Calculated properties

| compound | system | functional | remark | quadrupole coupling C_Q of ¹⁷O [MHz] |
|---|---|---|---|---|
| low-density a-InGaZnO4 (ρ = 4.75 g/cm³) | O atom (bonded to 2 In and 2 Zn; 3.56 Å from the defect) at interstitial H (charge -1; as a hydroxyl; nearest metals In at 2.7 Å, In at 2.8 Å, In at 2.8 Å, Ga at 2.8 Å and Ga at 2.9 Å) | LAK on r2SCAN geometries | such values missed their lab check; a learned potential made the glass; it may ionize in a larger cell; metals trap two of the electrons, and in HSE06 such forms are almost never as stable as charge +1; includes a lasting rearrangement of the glass | -2.92 |